Simulation summary

monoclinic yttrium oxyhydroxide by DFT-r2SCAN -> density 4.58 g/cm³, energy above competing phases -25 meV/atom, cohesive energy 5.90 eV/atom